Calculations on one Se atom on free-standing graphene with a six-atom hole (one ring) (where it lands) with RPBE-D3(0) on r²SCAN+rVV10 geometries yield a size of the largest atomic moment that opposes the main one (in its PAW sphere) of 0.52 μB and a size of the largest atomic moment (in its PAW sphere) of 0.52 μB. With rev-vdW-DF2 on r²SCAN+rVV10 geometries, we obtain for one Kr atom on free-standing graphene with a six-atom hole (one ring) (at the top of the permeation barrier) a size of the largest atomic moment that opposes the main one (in its PAW sphere) of 0.52 μB and a size of the largest atomic moment (in its PAW sphere) of 0.52 μB.